DFT results

* free pair of neutral titanium and gallium atoms, ΔE = E_pair − ΣE_atom, lowest electronic state identified: scalar-relativistic r2SCAN (remark: not checked against measurements) interaction energy (0.6 Å apart) 631.2 eV, interaction energy (0.7 Å apart) 368.2 eV, interaction energy (0.8 Å apart) 229.4 eV
* free pair of neutral manganese and iodine atoms, ΔE = E_pair − ΣE_atom, lowest electronic state identified: scalar-relativistic CCSD(T) (remark: not checked against measurements) interaction energy (1.1 Å apart) 112.8 eV, interaction energy (1.2 Å apart) 74.80 eV, interaction energy (1.3 Å apart) 49.95 eV, interaction energy (1.4 Å apart) 32.86 eV, interaction energy (1.5 Å apart) 21.35 eV, interaction energy (1.6 Å apart) 13.63 eV